Simulation summary

With PBEsol on HSE06 geometries, we obtain for substitutional chromium on the gallium site (Cr_Ga) in InGaZnO4 in No. 10 (Ga and Zn ordered in rows, charge +1, spin 1, about Cs symmetry, nucleus: In with 6 O at 2.16 to 2.27 Å, 3.61 Å from the atom with the most spin) a quadrupolar coupling constant C_Q of ¹¹⁵In of 203 MHz and an atomic spin population (Voronoi partitioning) of 0.004 electrons.
With PBEsol on HSE06 geometries, we obtain for substitutional copper on the indium site (Cu_In) in bixbyite In2O3 (charge +1, spin 3/2, on the In site with 6 O at a mean 2.18 Å, about C1 symmetry, nucleus: In with 6 O at 2.11 to 2.26 Å, 3.97 Å from the atom with the most spin) (remark: the ground state is unsure; not a gapped ground state in this method) a quadrupolar coupling constant C_Q of ¹¹⁵In of -120 MHz and an atomic spin population (Voronoi partitioning) of -0.001 electrons.